1. InCa2SbO6 in R3: DFT (r2SCAN) bulk modulus B_0 148 GPa
2. MnCrV2 in Fm-3m: hybrid DFT (HSE06) bulk modulus B_0 262 GPa